Calculated properties

Task: estimate the GGA-PBEsol result for Ba2TiPbO6 (space group Fm-3m).
Answer: a 8.257 Å